Simulation summary

BaMoO4 (P2_1/m) was studied in HSE, where its calculated band gap Eg equals 5.79 eV. Experimentally, BaMoO4 (scheelite, I41/a) has an optical gap of 4.3 eV (powder, solid-state synthesis at 900 C, crystallite size 154 nm, UV-Vis absorption). Within HISS, the (11-20) Mo4GaGeC2 surface (P-6m2) (7.7 Å slab) is found to have a calculated band gap Eg of 0.00 eV. Within HISS, the (010) surface of Cu2HfS3 (P21/m) (3.6 Å film) is found to have a calculated band gap Eg of 2.57 eV. Within r²SCAN, the (100) ordered In0.8Al0.2P0.6Sb0.4 surface (I-4m2) (8.6 Å slab) is found to have a calculated band gap Eg of 1.08 eV. A (10-10)-oriented slab of Zr6PdSe2 (with a thickness of about 13 Å, orientation given in the ordered crystal's own axes) was studied in HSE, where its calculated band gap Eg equals 0.00 eV. Within HSE, the (100) Hf2Zr2CN surface (Cmmm) (11.3 Å slab) is found to have a calculated band gap Eg of 0.00 eV. the (110) orthorhombic BaVS3 surface (23.0 Å slab) was studied in HISS (remark: doubtful), where its calculated band gap Eg equals 0.59 eV. Y2IrSi2 (P4/mbm) was studied in r²SCAN, where its calculated band gap Eg equals 0.00 eV. Within HISS, the (100) Hf4Fe surface (I4/m) (3.8 Å slab) is found to have a calculated band gap Eg of 0.00 eV. Cu3Sc3SiSe8 (P-4) was studied in r²SCAN, where its calculated band gap Eg equals 1.38 eV. Within HSE, the (110) surface of RuSn4 (Ccce) (8.2 Å film) is found to have a calculated band gap Eg of 0.00 eV. Within HSE12, the (100) LiBaGaP2 surface (C2/m) (21.6 Å slab) is found to have a calculated band gap Eg of 1.46 eV. Within HSE, the (11-20) surface of Zr2AlC (R-3m) (6.6 Å film) is found to have a calculated band gap Eg of 0.00 eV. the (100) InNiO3 surface (Pnma) (10.6 Å slab) was studied in PBEsol+DMFT, where its calculated band gap Eg equals 0.00 eV. Ga4BAs3Sb2 (R3m) was studied in HISS, where its calculated band gap Eg equals 0.72 eV. Au5Zn4Ge (P4/mmm) was studied in HSE, where its calculated band gap Eg equals 0.00 eV. Sc3In2Te6 (C2/m) was studied in HSE, where its calculated band gap Eg equals 0.00 eV. Within r2SCAN+D3(BJ)-ATM, La3Cu2Sn2 (Immm) is found to have a calculated band gap Eg of 0.00 eV. Within HSE, the (11-20) YbZn2As2 surface (P-3m1) (6.2 Å slab) is found to have a calculated band gap Eg of 0.83 eV. Within HISS, the (100) surface of ScW (P4/nmm) (11.2 Å film) is found to have a calculated band gap Eg of 0.00 eV. Within LDA, NbCoB2 (Pnma) is found to have a calculated band gap Eg of 0.00 eV. the (010) Ba3Al2Ge4 surface (C2/m) (8.7 Å slab) was studied in r²SCAN, where its calculated band gap Eg equals 0.00 eV. FeCoRh2As4 (Cc) was studied in optPBE-vdW, where its calculated band gap Eg equals 0.00 eV. the (100) RbAuSeS2 surface (C2/c) (12.1 Å slab) was studied in sX-LDA (remark: doubtful: the cells may differ in a second way, such as a distortion that only some of them made, so their differences needn't come from the stated change), where its calculated band gap Eg equals 2.21 eV. Within HSE, the (10-11) In3Se2 surface (R-3m) (7.0 Å slab) is found to have a calculated band gap Eg of 0.00 eV. Pb2CdSeTe2 (Imm2) was studied in HISS+SOC (remark: doubtful: the gap is so narrow that the bands may be crossed or inverted), where its calculated band gap Eg equals 0.10 eV. Within optB88-vdW, the (100) MgYSc surface (P4/nmm) (5.0 Å slab) is found to have a calculated band gap Eg of 0.00 eV. Within GGA-PBEsol, a (100)-oriented slab of Ni2Si (around 8 angstroms thick, outermost nickel swapped out for palladium) is found to have a calculated band gap Eg of 0.00 eV. Within HISS, RbK5P2 (P3m1) is found to have a calculated band gap Eg of 1.00 eV. Within HSE, the (100) AgCu9 surface (C2/m) (16.2 Å slab) is found to have a calculated band gap Eg of 0.00 eV. ordered Si0.25Ge0.75C (Cm) was studied in HSE, where its calculated band gap Eg equals 2.87 eV. Within HSE12s, a (0001)-oriented slab of Sc6Sn2O (with a thickness of about 10 Å, orientation given in the ordered crystal's own axes) is found to have a calculated band gap Eg of 0.00 eV.